Computed values

thorium hexaboride (ThB6) in Pm-3m, (001) in-plane biaxial strain of -0.8% / MACE-MPA-0 (machine-learned potential) / minimum optical phonon frequency ω_min at the Γ point (imaginary modes negative) 141.0 cm-1
FePbO2 in P4/mmm / PET-OMat-S (machine-learned potential) / minimum optical phonon frequency ω_min at the Γ point (imaginary modes negative) -246.7 cm-1